DFT results

## vacant O site with 2 hydrogen atoms introduced, located close to where amorphous Al2O3 meets the (001) face of bixbyite In2O3, located in bixbyite-type In2O3 at a distance of 7.3 Å from interface 1
HISS results
remark: one site in one model; the passivant doesn't stay bonded at the defect; an unsure charge correction; the same calculation in HSE06 missed its lab check
transition level above valence band of bixbyite In2O3 (+4/+2): 2.88 eV